monoclinic hafnium oxide, S_O–Sc_Hf, charge 0, spin 1/2, on the O site with 3 Hf at a mean 2.08 Å, about C1 symmetry, nucleus: O with 3 Hf at 2.07 to 2.13 Å, 2.62 Å from the atom with the most spin
functional: DFT-HSE06
remark: this charge is never the stable one
integrated p spin density inside the atomic PAW sphere: 0.018 electrons